First-principles data

| compound | system | functional | remark | quadrupole coupling C_Q of ¹⁷O [MHz] |
|---|---|---|---|---|
| amorphous In-Ga-Zn oxide (In:Ga:Zn = 1:2:1) | O atom (bonded to 1 Ga and 2 Zn; to 1 In, 1 Ga and 1 Zn without the defect; 3.86 Å from the defect) at interstitial H (charge -1; as a hydroxyl; nearest metals In at 2.5 Å, In at 2.6 Å, In at 2.6 Å, Ga at 2.9 Å and In at 3.0 Å) | LAK on r²SCAN geometries | such values missed their lab check; a learned potential made the glass; it may ionize in a larger cell; metals trap two of the electrons, and in HSE06 such forms are almost never as stable as charge +1; includes a lasting rearrangement of the glass | 5.20 |